When the (100) surface of Ti8W7 in #136 is calculated with r2SCAN meta-GGA, the work function Φ is 3.65 eV.

When a film of ZrSi2(010) (Cmcm) on V2O5(001) (P21/m) is calculated with r2SCAN+rVV10 with HSE06 band edges (remark: this method failed a lab check: a barrier's change between two metals on one substrate), the barrier height Φ_Bn is 0.249 eV and the barrier height Φ_Bp is 2.58 eV.

When La8GeP5 in I-4 is calculated with r2SCAN meta-GGA, the W_adh with Mg(0001) (DFT, r²SCAN) is 0.93 J m-2 and the r2SCAN wetting ratio with Mg(0001) is 0.76.

When Li(100) (Im-3m) grown on Pd2B(010) (Pnnm) is calculated with r2SCAN+rVV10, the interface separation energy is 2.83 J m-2, the smallest cross-interface atomic separation is 2.34 Å and the work function difference (Li minus Pd2B) is -1.60 eV.